Calculated properties

r2SCAN+rVV10 gives Li substituting for Co in CoNiGe2 in Pmc21 (12.5% Li) an average DOS within approximately ±0.4 eV of the Fermi level of 0.343 states/eV per atom. PET-MAD-S 1.6 (machine-learned potential) gives Cd2Zn3Se4Te in Imm2 a compression modulus of 52 GPa. PBEsol gives a WC-type chromium monocarbide(11-20) slab (6.7 Å film) (remark: doubtful) a workfunction of 4.35 eV. PBE gives a CoCu(11-20) slab in R-3m (6.2 Å film) an average DOS within approximately ±0.2 eV of the Fermi level of 1.030 states/eV per atom, a spin polarisation of the electronic states near the Fermi level of -63.92 % and a highest spin magnetic moment among all atomic sites of 1.852 μ_B. HSE06@PBE gives a wurtzite cadmium(II) sulfide(11-20) slab (6.2 Å film) a theoretical lowest direct bandgap of 2.917 eV. Experimentally, bulk CdS (P63mc) has a band gap of 2.42 eV (bulk). revPBE predicts that C49 titanium disilicide has an average DOS within approximately ±0.2 eV of the Fermi level of 0.262 states/eV per atom. LDA predicts that Bi substituting for Nb in Nb2CN in P-3m1 (under +2% of biaxial strain in the (0001) plane, 1 in 18) has an average DOS within approximately ±0.4 eV of the Fermi level of 0.378 states/eV per atom. PBE predicts that a BiLa4Sb(100) slab in I4mm (7.0 Å film) has an average DOS within approximately ±0.2 eV of the Fermi level of 1.463 states/eV per atom. PBE gives a neutral Zr-on-Ti antisite in ZrTiO4 in Pnc2 (24-atom cell) (remark: doubtful: the result may have an error that comes from the set-up or the analysis) an average nearest-neighbor outward relaxation at the defect site of 0.126 Å. PBEsol gives MnSb in P63/mmc a mean magnitude of the group velocity on the Fermi surface of 3.071 10⁵ m/s, a spin polarisation of the electronic states near the Fermi level of -25.64 % and a highest spin magnetic moment among all atomic sites of 2.884 μ_B. In the lab, MnSb (P63/mmc) shows an ordered moment of 3.3 μB (powder, for Mn, 293 K, form factor extrapolated to H = 0, neutron diffraction). PBE+D3 predicts that a neutral aluminum vacancy (VAl) (4-fold site) in a sheet of Al2CuS4 (28-atom cell, from the pure elements) (remark: doubtful: it includes the strain energy of another functional's geometry) has an E_f of 2.71 eV. PBEsol predicts that Hf4C3N in Pm-3m has a theoretical energy gap of 0.00 eV. RPBE+D3 gives the (0001) face of akimotoite (magnesium metasilicate) (4.6 Å film) an ionization potential of 4.18 eV. SCAN gives tin-site bismuth (BiSn) in ordered Sn0.5Si0.5O2 in C222_1 (1 in 4) a total spin moment ms of the cell of 1 μ_B and a highest spin magnetic moment among all atomic sites of 0.282 μ_B. r2SCAN predicts that EuP2Zn2 in P-3m1 has a highest spin magnetic moment among all atomic sites of 6.750 μ_B. WC gives a (10-10) film of AgTiGe (about 12 Å thick (on the ordered crystal's own axes), with Pd for the outermost Ag) a workfunction of 3.57 eV. r2SCAN gives a neutral tellurium vacancy (VTe) (next to 4 Bi and 2 Sb) in a sheet of BiSbSe2Te (20-atom cell, from the pure elements) (remark: doubtful: it includes the strain energy of another functional's geometry) an E_f of 1.80 eV. PBE gives a sheet of MoWS4 in C2/m (2 layers) an electron affinity of 4.12 eV. PBE+U gives oxygen-site bromine (BrO) (2-fold site) in trigonal K1.5Na0.5CrO4 (12.5% Br) a total spin moment ms of the cell of 1 μ_B and a highest spin magnetic moment among all atomic sites of 1.050 μ_B. LDA predicts that Hf2ZrTiO8 in P-42m (remark: doubtful: it includes the strain energy of another functional's geometry) has a formation energy per atom of -3.73 eV/atom. PBEsol predicts that CNTa2 in Imm2 has an average DOS within approximately ±0.4 eV of the Fermi level of 0.485 states/eV per atom and a formation energy referenced to the P-6m2 phases of TaC and TaN of -37.81 meV per atom. WC predicts that a neutral Te vacancy (next to 1 Hg and 3 Mg) in MgHgTe2 in R3m (28-atom cell) has a theoretical largest spacing between adjacent energy levels near the Fermi level of 0.563 eV and a theoretical ε(lowest unoccupied) − ε(highest occupied) of 0.563 eV. r2SCAN+D3(BJ) predicts that silicon diselenide in C2/c has an a-axis lattice constant of 8.329 Å, a length of lattice vector b of 9.676 Å, a unit-cell parameter c of 5.840 Å, a calculated density of 3.678 g/cm³, a ⟨dNN⟩ of 2.281 Å and a mean bond length at the Si site for 4-fold coordination of 2.281 Å. Measurements on SiSe2 (Ibam) find a density of 3.65 g/cm³. TPSS predicts that ordered In0.4Ga0.4Al0.2P in Imm2 has a hole conductivity effective mass (directional harmonic mean) of 0.232 m₀.